Calculated properties

r2SCAN and r2SCAN+rVV10 gives trigonal GaGeAsS (space group P3m1, #156) a highest infrared-active longitudinal optical mode frequency of 336 cm^-1.

r2SCAN predicts that colquiriite-type lithium strontium hexafluoroaluminate has a highest infrared-active longitudinal optical mode frequency of 709 cm^-1.

r2SCAN gives NaN3 (space group R-3m) a highest infrared-active longitudinal optical mode frequency of 2274 cm^-1.

r2SCAN and HSE06 gives monoclinic Ag2Cu2TeO6 (space group C2/m, #12) a highest infrared-active longitudinal optical mode frequency of 660 cm^-1.